A surface O atom (bonded to 3 La, and to Si of the adsorbate; 0.5 Å above the adsorbate-free surface's top heavy atom) beside reacted Si2H6 (split into SiH3 (on O) and SiH3 (on La)) on clean hexagonal La2O3(0001) (coverage = 0.83/nm2) was studied in HSE06 ΔSCF on r2SCAN+rVV10 geometries (remark: its lab check passed, but had no case like this; the substrate's O line converged slowly; other products may be lower; a little less sure, as it converged slowly), where its EB(O 1s) − EB(substrate O 1s) equals 2.36 eV.

Within HSE06 ΔSCF on r2SCAN geometries, an O atom (of a hydroxyl; neighbours Ga at 1.88 Å (which has 5 O), Zn at 1.90 Å (4 O); H at 0.989 Å; 0.99 Å from the defect) at interstitial H (charge +1; as a hydroxyl; nearest metals Ga at 2.4 Å, Zn at 2.5 Å, Zn at 2.6 Å, Ga at 2.7 Å and Ga at 3.0 Å) in amorphous Ga-Zn oxide (Ga:Zn = 2:1) (remark: a learned potential made the glass; includes a lasting rearrangement of the glass; without the cell's charged background, about 0.2 eV higher per unit of positive charge) is found to have a ΔEB(O 1s) with respect to the pristine-film O average of 0.38 eV.

Within r2SCAN ΔSCF, an O atom (neighbours In at 2.10 Å (which has 5 O), In at 2.11 Å (3 O), In at 2.29 Å (6 O); 2.41 Å from the defect) at an O vacancy (charge 0; the missing O was bonded to 4 In; nearest metals In at 1.7 Å, In at 2.4 Å, In at 2.5 Å, In at 2.8 Å and Zn at 3.7 Å) in amorphous In-Zn mixed oxide with a molar In-to-Zn ratio of 2:1 (remark: not checked against measurements; a learned potential made the glass; includes a lasting rearrangement of the glass) is found to have a ΔEB(O 1s) with respect to the pristine-film O average of -0.50 eV.

An O atom (bonded to 1 Ga at 1.81 Å, 1 In at 2.06 Å and 1 Zn at 2.08 Å; 4.4 Å from the defect's centre; 4.9 Å into the amorphous InGaZnO4 from the interface) at a Ga vacancy with added 2 H (charge +1; 2.0 Å into the amorphous InGaZnO4 from the interface) in a stack of a-Al2O3-coated a-InGaZnO4 was studied in HSE06 ΔSCF (remark: atoms' shifts narrowly missed their lab check; one small model of the interface; includes a wider rearrangement of the stack), where its ΔEB(O 1s) relative to the same atom in the defect-free system equals 0.20 eV.

Within r2SCAN ΔSCF on r2SCAN+rVV10 geometries, an O atom (bonded to O, and to 2 Ga of the surface) of intact adsorbed O2 on pristine GaAs (110) facet (coverage = 0.74/nm2) (remark: not checked against measurements; a bond of the surface opens; less sure, as electrons probably drifted into a level that the hole pulls down) is found to have an O 1s chemical shift referenced to the oxygen atom bonded to 2 H in the free H2O molecule of -3.30 eV and an O 1s final-state shift (screening part only) vs. O bonded to 2 H in H2O(g) of -5.35 eV.

Within HSE06 ΔSCF on r2SCAN geometries, an O atom (neighbours Ga at 1.89 Å (which has 4 O), Zn at 1.91 Å (3 O), Zn at 2.08 Å (4 O), Zn at 2.11 Å (4 O); 2.95 Å from the defect) at an O vacancy holding one H (charge +1; as H on metal; the missing O was bonded to 1 Ga and 2 Zn; nearest metals Ga at 1.8 Å, Zn at 1.9 Å, Zn at 2.6 Å, Zn at 3.4 Å and Ga at 3.4 Å) in amorphous Ga-Zn mixed oxide with a molar Ga-to-Zn ratio of 1:2 (remark: not checked against measurements; a learned potential made the glass; without the cell's charged background, about 0.2 eV higher per unit of positive charge) is found to have a ΔEB(O 1s) with respect to the pristine-film O average of 0.69 eV.

An O atom (in Cl2HO3Si; bonded to H and O; accepting an H bond from O, donating an H bond to O) of the adsorbed product of the step O-SiHCl2* + O3 → O-SiCl2(OOOH)* (earlier: SiHCl3 binds at O-H and loses Cl as HCl) on α-cristobalite SiO2(101) with 4.9 Q³ silanols/nm² (coverage = 0.61/nm2) was studied in PBEsol ΔSCF on r2SCAN+rVV10 geometries (remark: not checked against measurements; the product may have lower forms; less sure, as electrons probably drifted into a level that the hole pulls down), where its O 1s binding energy shift relative to O bonded to O in gas-phase O3 equals -2.09 eV.

Within all-electron r2SCAN ΔSCF on r2SCAN+rVV10 geometries, an O atom (bonded to H and C) of gaseous propionic acid (EtCOOH) (free molecule) is found to have an O 1s chemical shift referenced to the oxygen atom bonded to 2 H in the free H2O molecule of 0.13 eV.

An O atom (bonded to 3 Hf at 2.04 to 2.26 Å; 4.1 Å from the defect's centre; 4.2 Å into the amorphous HfO2 from the interface) at an O vacancy (charge +2; 0.5 Å into the amorphous HfO2 from the interface) in a stack of a-HfO2-coated a-Al2O3 was studied in HSE06 ΔSCF (remark: atoms' shifts narrowly missed their lab check; one small model of the interface; includes a wider rearrangement of the stack; atoms move off their sites), where its ΔEB(O 1s) relative to the same atom in the defect-free system equals 1.19 eV.

Within PBEsol ΔSCF on r2SCAN geometries, a defect pair of barium replacing hafnium and interstitial copper in monoclinic HfO2 (charge -1, atom: O with 2 Hf at 1.99 to 2.11 Å, 1 Cu at 2.04 Å and 1 Ba at 2.46 Å, 2.0 Å from the defect) (remark: such values missed their lab check) is found to have an O 1s core-level shift relative to the same site in the perfect crystal of -0.41 eV and an O 1s XPS chemical shift vs. the mean of all oxygen sites in the defect-free crystal of -0.65 eV.

Si on Al's site next to Zr on Al's site in α-Al2O3 in R-3c (charge 0, atom: O with 1 Si at 1.72 Å and 3 Al at 1.89 to 2.13 Å, 1.7 Å from the defect) was studied in PBEsol ΔSCF on r2SCAN geometries (remark: such values missed their lab check), where its O 1s BE shift vs. pristine crystal equals 0.56 eV.

Within LAK ΔSCF on r2SCAN geometries, an O atom (of a hydroxyl; neighbours Zn at 2.02 Å (which has 4 O), Zn at 2.03 Å (4 O), Zn at 2.08 Å (4 O); H at 0.997 Å; 1.0 Å from the defect) at interstitial H (charge +1; as a hydroxyl; nearest metals Zn at 2.3 Å, Zn at 2.4 Å, Zn at 2.6 Å, In at 2.8 Å and Zn at 3.0 Å) in amorphous In-Ga-Zn oxide (In:Ga:Zn = 5:1:3) (remark: a learned potential made the glass; without the cell's charged background, about 0.2 eV higher per unit of positive charge) is found to have a ΔEB(O 1s) with respect to the pristine-film O average of 1.76 eV.

Within r2SCAN ΔSCF, an O atom (of a hydroxyl; neighbours Ga at 2.05 Å (which has 3 O), Zn at 2.08 Å (4 O), Ga at 2.15 Å (5 O); H at 0.967 Å; 0.97 Å from the defect) at interstitial H (charge -1; as a hydroxyl; nearest metals Ga at 2.5 Å, Ga at 2.6 Å, Zn at 2.6 Å, Zn at 2.9 Å and Zn at 3.4 Å) in amorphous Ga-Zn mixed oxide with a molar Ga-to-Zn ratio of 1:1 (remark: a learned potential made the glass; metals trap two of the electrons; includes a lasting rearrangement of the glass; without the cell's charged background, about 0.2 eV higher per unit of positive charge) is found to have a ΔEB(O 1s) with respect to the pristine-film O average of 1.25 eV.

An O atom (neighbours Ga at 1.82 Å (which has 4 O), In at 2.17 Å (6 O), Ga at 2.24 Å (5 O); 3.92 Å from the defect) at an O vacancy (charge +2; the missing O was bonded to 2 Ga and 1 Zn; nearest metals Ga at 2.2 Å, Zn at 2.5 Å, Ga at 2.9 Å, Ga at 3.0 Å and Ga at 3.2 Å) in amorphous In-Ga-Zn oxide (In:Ga:Zn = 1:4:1) was studied in r2SCAN ΔSCF (remark: not checked against measurements; a learned potential made the glass; includes a lasting rearrangement of the glass; without the cell's charged background, about 0.2 eV higher per unit of positive charge), where its ΔEB(O 1s) with respect to the pristine-film O average equals -0.54 eV.

Within r2SCAN ΔSCF, Al on B's site next to O on N's site in h-BN in P63/mmc (at the measured lattice, charge +1, atom: O with 2 B at 1.45 Å and 1 Al at 1.79 Å, part of the defect) (remark: such values missed their lab check) is found to have an O 1s XPS chemical shift vs. O on the N site (q = +1) of -1.03 eV, an initial-state O 1s binding-energy shift with respect to the O_N defect with charge +1 of -1.20 eV and a core-hole screening contribution to the O 1s binding-energy shift with respect to substitutional O_N with charge +1 of 0.17 eV.

Within PBEsol ΔSCF on r2SCAN geometries, a defect pair of lithium replacing gallium and oxygen replacing nitrogen in wurtzite GaN (charge -1, atom: O with 3 Ga at 1.94 to 1.95 Å and 1 Li at 2.12 Å, part of the defect) (remark: such values missed their lab check) is found to have an O 1s XPS chemical shift vs. O on the N site (q = +1) of -1.23 eV.

An O atom (bonded to 1 H at 0.96 Å, 1 Si at 1.67 Å and 1 Hf at 2.30 Å; bonded to the added H; 0.9 Å into the amorphous SiO2 from the interface) at interstitial H (charge +1; 1.4 Å into the amorphous SiO2 from the interface) in a stack of orthorhombic-phase (100) HfO2 on top of a-SiO2 was studied in HSE06 ΔSCF (remark: atoms' shifts narrowly missed their lab check; one small model of the interface), where its ΔEB(O 1s) relative to the same atom in the defect-free system equals 3.48 eV.

Within HSE06 ΔSCF, an O atom (bonded to 2 Si at 1.61 to 1.63 Å with an angle of 147°; 2.5 Å from the defect's centre; 1.0 Å into the amorphous SiO2 from the Si0.75Ge0.25/SiO2 interface at the channel's upper face) at an O vacancy with added F (charge +1; at the Si0.75Ge0.25/SiO2 interface at the channel's upper face) in a stack of HfO2/SiO2 on Si0.75Ge0.25(001) strained to Si (remark: atoms' shifts narrowly missed their lab check; one small model of the interface; the alloy is an ordered stand-in) is found to have a ΔBE of O 1s (reference: mean line inside the a-SiO2 on top of the channel, defect absent) of 0.21 eV.

An O atom (bonded to 4 Hf at 2.15 to 2.33 Å; 2.4 Å from the defect's centre; 4.1 Å into the monoclinic HfO2(010) from the electrode's outer plane) at H on O's site (1.8 Å into the monoclinic HfO2(010) from the electrode's outer plane) in a stack of Mo(110)/monoclinic HfO2(010)/Mo(110) with an excess of 5.6 O atoms nm⁻² was studied in r2SCAN ΔSCF (remark: atoms' shifts narrowly missed their lab check; one small model of the interface; the shift's zero is unsure by a few tenths of an eV), where its O 1s core-level shift relative to the mean binding energy 3 to 5.5 Å from the metal in defect-free monoclinic HfO2(010) equals 0.28 eV.

An O atom (bonded to 4 Al at 1.77 to 2.15 Å; 4.8 Å from the defect's centre; 5.0 Å into the amorphous Al2O3 from the interface) at an O vacancy (charge +2; 0.8 Å into the amorphous Al2O3 from the interface) in a stack of Al2O3 on In0.5Ga0.5As(001) with cation termination was studied in HSE06 ΔSCF (remark: atoms' shifts narrowly missed their lab check; one small model of the interface; the alloy is an ordered stand-in; atoms move off their sites), where its ΔEB(O 1s) relative to the same atom in the defect-free system equals 1.33 eV.

A defect pair of nitrogen replacing oxygen and tantalum replacing zirconium in baddeleyite (ZrO2) (charge 0, on the O site with 4 Zr at 2.15 to 2.27 Å, atom: O with 1 Ta at 1.98 Å and 2 Zr at 2.14 to 2.21 Å, 2.0 Å from the defect) was studied in r2SCAN ΔSCF (remark: such values missed their lab check), where its O 1s core-level shift relative to the same site in the perfect crystal equals 0.26 eV, its O 1s XPS chemical shift vs. the mean of all oxygen sites in the defect-free crystal equals 0.04 eV, its initial-state term of ΔEB(O 1s) (defective minus perfect crystal, same site) equals 0.33 eV and its final-state contribution to the O 1s core-level shift relative to the same site in the perfect crystal equals -0.07 eV.

Within r2SCAN ΔSCF on HSE06 geometries, an O atom (bonded to 2 Ga at 1.85 to 1.89 Å and 1 Zn at 2.05 Å; 4.7 Å from the defect's centre; 1.0 Å into the amorphous InGa3Zn2O8 from the interface) at N on O's site with added H (charge 0; 1.0 Å into the amorphous InGa3Zn2O8 from the interface) in a stack of a-Al2O3-coated a-InGa3Zn2O8 (remark: atoms' shifts narrowly missed their lab check; one small model of the interface) is found to have an O 1s XPS peak shift toward higher binding energy from the average position inside the amorphous InGa3Zn2O8 before the defect is introduced of -0.17 eV.

An O atom (neighbours In at 2.16 Å (which has 6 O), In at 2.17 Å (6 O), In at 2.19 Å (5 O), In at 2.20 Å (5 O); 2.98 Å from the defect) at an O vacancy (charge +2; the missing O was bonded to 2 In and 2 Zn; nearest metals In at 2.3 Å, In at 2.6 Å, Zn at 2.7 Å, Zn at 3.0 Å and Zn at 3.1 Å) in amorphous In-Ga-Zn oxide (In:Ga:Zn = 2:1:3) was studied in LAK ΔSCF on r2SCAN geometries (remark: not checked against measurements; a learned potential made the glass; without the cell's charged background, about 0.2 eV higher per unit of positive charge), where its ΔEB(O 1s) with respect to the pristine-film O average equals 0.49 eV.

An O atom (bonded to 2 Si at 1.62 to 1.68 Å with an angle of 132°; 3.5 Å from the defect's centre; 0.8 Å into the amorphous SiO2 from the Si/SiO2 interface at the channel's upper face) at a Si dangling bond (backed by three Si) (charge -1; 0.2 Å into the Si from the Si/SiO2 interface at the channel's upper face) in a stack of Al2O3 on SiO2/Si(001) was studied in PBEsol ΔSCF on HSE06 geometries (remark: atoms' shifts narrowly missed their lab check; one small model of the interface), where its ΔBE of O 1s (reference: mean line inside the a-SiO2 on top of the channel, defect absent) equals -1.53 eV, its O 1s shift, initial-state part, relative to the mean line inside the defect-free amorphous SiO2 on the upper face of the channel equals -0.66 eV and its screening part of the O 1s core-level binding-energy shift vs. the average line in defect-free a-SiO2 on the channel's upper face equals -0.87 eV.